Computed values

compound  space group  case  functional  theoretical band-gap energy [eV]
tetragonal Pr2Zr2O5S2  I4/mmm  -  HSE06  3.01
rhombohedral Mg2Zn3S2Te3  R3m  uniaxial strain ∥ [1-100]: -3%, transverse dimensions constant  TASK  1.93
tetragonal Rb2Sc2Sb2S  I4/mmm  -  HSE06  0.00
tetragonal VCo6Ge  P4/mmm  -1.5% (001) biaxial strain, out-of-plane dimension fixed  LDA  0.00